compound, symmetry, functional, result
Sr₆Pd₂O, P2₁/c, DFT-r2SCAN, mean Bader charge (Sr) 1.13 e; mean Bader charge (Pd) -2.59 e; mean Bader charge (O) -1.58 e
Ba₃(SH)₄S, P3̄m1, r2SCAN+rVV10, mean Bader charge (Ba) 1.52 e; mean Bader charge (H) -0.03 e; mean Bader charge (S) -0.89 e
Ca₃PtIn₃Sn₂, P6̄2m, DFT-r2SCAN, mean Bader charge (Ca) 1.37 e; mean Bader charge (Pt) -1.59 e; mean Bader charge (In) 0.05 e; mean Bader charge (Sn) -1.33 e
La₂MgPd₃Sb₄, P4̄m2, DFT-r2SCAN, mean Bader charge (La) 1.60 e; mean Bader charge (Mg) 1.58 e; mean Bader charge (Pd) -0.78 e; mean Bader charge (Sb) -0.61 e
Mn₂TiS₄, C2/m, DFT-r2SCAN, mean Bader charge (Mn) 1.27 e; mean Bader charge (Ti) 1.82 e; mean Bader charge (S) -1.09 e
C₁₆H₁₅BrN₂O₂, Cc, r2SCAN+rVV10, mean Bader charge (C) 0.23 e; mean Bader charge (H) 0.10 e; mean Bader charge (O) -1.23 e; mean Bader charge (N) -1.29 e; mean Bader charge (Br) -0.05 e
Hf3CuAu2Al3, P-62m, DFT-r2SCAN, mean Bader charge (Hf) 1.68 e; mean Bader charge (Cu) -2.58 e; mean Bader charge (Au) -3.01 e; mean Bader charge (Al) 1.19 e
Nb₄SiBi₂, I4/mcm, DFT-r2SCAN, mean Bader charge (Nb) 0.68 e; mean Bader charge (Si) -1.10 e; mean Bader charge (Bi) -0.81 e
Li₃Pb₂US₆, C2/m, DFT-r2SCAN, mean Bader charge (Li) 0.91 e; mean Bader charge (Pb) 1.09 e; mean Bader charge (U) 2.16 e; mean Bader charge (S) -1.18 e
TaZn₂Al, P4/mmm, DFT-r2SCAN, mean Bader charge (Ta) 0.21 e; mean Bader charge (Zn) -0.47 e; mean Bader charge (Al) 0.73 e
Pd12Sn3Ge, P4/mmm, DFT-r2SCAN, mean Bader charge (Pd) -0.26 e; mean Bader charge (Sn) 0.88 e; mean Bader charge (Ge) 0.48 e
CuSbTe, P2₁3, DFT-r2SCAN, mean Bader charge (Cu) 0.08 e; mean Bader charge (Sb) 0.24 e; mean Bader charge (Te) -0.32 e
GdCuO₃, Pnma, DFT-r2SCAN, mean Bader charge (Gd) 2.19 e; mean Bader charge (Cu) 1.29 e; mean Bader charge (O) -1.16 e
Fe₄NiRh, C2/m, DFT-r2SCAN, mean Bader charge (Fe) 0.27 e; mean Bader charge (Ni) -0.32 e; mean Bader charge (Rh) -0.75 e
NaLiNbBr₆, P3̄1c, r2SCAN+rVV10, mean Bader charge (Na) 0.88 e; mean Bader charge (Li) 0.91 e; mean Bader charge (Nb) 1.99 e; mean Bader charge (Br) -0.63 e
Tm₂NiAs₂, P6₃/mmc, DFT-r2SCAN, mean Bader charge (Tm) 1.72 e; mean Bader charge (Ni) -0.46 e; mean Bader charge (As) -1.49 e